r2SCAN+rVV10 run on freestanding Hf0.5Zr0.5O2 membrane with (-111) faces and 5 cation layers, derived from the monoclinic P21/c polymorph, alternating planes of hafnium and zirconium, uptake of 4 H2O per 44 Å² cell on each face (remark: not checked against measurements) finished: surface stress fxx (x along the 6.73 Å cell edge, tensile > 0) = 1.20 N/m, surface stress perpendicular to the 6.73 Å cell edge (tensile positive) = 1.71 N/m, magnitude of the surface shear stress along the 6.73 Å cell edge = 0.09 N/m